Simulation summary

Formula & Symmetry & Functional & Result \\
\hline
InGeSe & R3̄m & r2SCAN+rVV10 & average Bader charge of In 0.88 e; average Bader charge of Ge -0.11 e; average Bader charge of Se -0.77 e \\
Ti2VO6 & P42/mnm & GW (G0W0 from r2SCAN) & computed band-gap energy 1.53 eV \\
LaTi₂Fe₉ & R3̄m & r2SCAN meta-GGA & cell volume per atom 14.3 A^3/atom \\
Hf₂CuZn & Fm3̄m & r2SCAN meta-GGA & normalized volume derivative of the magnetic moment, (V/M)(dM/dV) 1.26; bulk modulus under hydrostatic loading 130 GPa \\
Cr₂Pt₉Sb & P4/mmm & r2SCAN meta-GGA & antimony 5p occupation number per atom 3.1; Sb 5p-band center vs. E_F (occupied states) -5.89 eV \\
PdAu₃Zn₂ & C2/m & r2SCAN meta-GGA & Fermi-level DOS projected onto Pd 4d orbitals (per eV per Pd atom) 0.20; Fermi-level DOS projected onto Au 5d orbitals (per eV per Au atom) 0.070; Fermi-level DOS projected onto Zn 3d orbitals (per eV per Zn atom) 0.007 \\
Li₇AuN₂ & Cmmm & r2SCAN shifted to the HSE06 gap with spin–orbit coupling & index of refraction along a at a wavelength of 589 nm 4.06; refractive index for 589 nm light polarised parallel to the b-axis 4.29; real part of the refractive index for E ∥ c at 589 nm 3.17 \\
RaPbI₄ & C2/m & r2SCAN shifted to the HSE06 gap with spin–orbit coupling & n(589 nm) at 19° from the a axis 2.26; refractive index at 589 nm at 14° to the c axis 2.33; refractive index for 589 nm light polarised parallel to the b-axis 2.40 \\
Cs₂AgNbS₄ & Fddd & r2SCAN+rVV10 & shear modulus 7.8 GPa; elastic modulus (E) 20.5 GPa; Poisson's ratio 0.32; D_calc 3.89 g/cm³; bulk modulus under hydrostatic loading 17.9 GPa; Ranganathan–Ostoja-Starzewski anisotropy index 3.3 \\
Ca₄Pd₃Ge & Pmm2 & r2SCAN meta-GGA & ε_2^inter(0.5 eV) 41; ε_2^inter(0.75 eV) 39; ε_2^inter(1 eV) 23; ε_2^inter(1.25 eV) 20; ε_2^inter(1.5 eV) 17; ε_2^inter(2 eV) 11 \\
Zr2CuSb & P21/m & r2SCAN meta-GGA & zirconium 4d occupation number per atom 3.2; Zr 4d-band center vs. E_F (occupied states) -1.76 eV; copper 3d occupation number per atom 9.6; Cu 3d-band center vs. E_F (occupied states) -3.46 eV; antimony 5s occupation number per atom 1.5; Sb 5s-band center vs. E_F (occupied states) -10.42 eV \\
Au₃GeBi₂ & Imm2 & r2SCAN meta-GGA & Fermi-level DOS projected onto Au 5d orbitals (per eV per Au atom) 0.096; Fermi-level DOS projected onto Ge 4s orbitals (per eV per Ge atom) 0.081; Fermi-level DOS projected onto Ge 4p orbitals (per eV per Ge atom) 0.45; Fermi-level DOS projected onto Bi 6s orbitals (per eV per Bi atom) 0.018; Fermi-level DOS projected onto Bi 6p orbitals (per eV per Bi atom) 0.51 \\